crystal  space group  system  functional  remark  result
ZnTaNb6  I4/mmm  -  r2SCAN+SOC  -  density of states within about 0.2 eV of the Fermi energy 1.150 states/eV per atom
Ca2Cd3Se4Te  Cm  +2.25% uniaxial strain along [100], other dimensions held  MS-PBEl  -  calculated energy band gap 0.80 eV
Cr4MoSc  F-43m  -  HISS  -  average volume per atom 13.2 A^3/atom
Mg4S3O5  R3  -  LDA  doubtful: it includes the strain energy of another functional's geometry  energy of mixing ΔE_mix (reference states: MgO2 and MgS2, both in space group Pa-3) 30.72 meV/atom
ZnAgZr2  P4/mmm  -  GGA-PBEsol  -  elastic modulus C13 111.0 GPa; elastic modulus C33 147.6 GPa; elastic modulus C44 64.94 GPa; ν_VRH 0.379
MnV2  I4/mmm  -  HISS  -  calculated energy band gap 0.00 eV
AlIn3P2AsSb  P1  -  LAK  doubtful: it includes the strain energy of another functional's geometry  energy of mixing ΔE_mix (reference states: In4P2AsSb and Al4P2AsSb, both in space group I-4) 5.590 meV/atom
Sc2ZnAl3  R-3m  +1.5% biaxial strain in the (0001) plane  HSE  -  lowest zone-centre optic mode frequency (negative when imaginary) 113.2 cm^-1
MoTi5  P4/mmm  -  GGA-PBEsol  -  density of states within about 0.2 eV of the Fermi energy 1.919 states/eV per atom
BaSi2 (barium disilicide)  P6/mmm  -3% biaxial strain in the (11-20) plane  M06-SX  -  density of states within about 0.2 eV of the Fermi energy 0.401 states/eV per atom; avg. Fermi velocity vF 8.417 10⁵ m/s; direction-averaged in-plane stress σip (positive for tension) -3.663 GPa
Re3Al2Si4  C2  -  GGA-PBEsol  -  density of states within about 0.2 eV of the Fermi energy 0.288 states/eV per atom; G_VRH 131.1 GPa; E_VRH 330.7 GPa; ν_VRH 0.262; speed of sound (longitudinal, polycrystalline) 6.345 km s⁻¹; shear sound speed (polycrystalline) 3.605 km s⁻¹
chalcopyrite magnesium silicon nitride  -  at 5 GPa  GGA-PBEsol  -  average volume per atom 10.3 A^3/atom
Al3InSb4  P3m1  -  PET-OMat-S (machine-learned potential)  -  average volume per atom 31.7 A^3/atom
AlPdMg5  P4/mmm  -  PET-MAD-S 1.6 (machine-learned potential)  without LO-TO splitting  top zone-centre optical mode 280 cm^-1
SnCaAg2S4  I-42m  -  GGA-PBEsol  -  elastic modulus C33 48.75 GPa; elastic modulus C44 14.04 GPa; ν_VRH 0.420
Cd2MgBeTe4  P-42m  -0.8% biaxial strain in the (001) plane  r²SCAN  -  E_strain 0.649 meV/atom; direction-averaged in-plane stress σip (positive for tension) -0.419 GPa